DFT results

| compound | functional | hole mass (harmonic mean over directions) [m_e] | shear modulus (Hill average) [GPa] | Young's modulus (Hill average) [GPa] | elastic constant C11 [GPa] | elastic constant C12 [GPa] |
|---|---|---|---|---|---|---|
| trigonal K2SiH6 | PBEsol | 0.840 | 14.44 | 35.21 | 56.06 | 12.59 |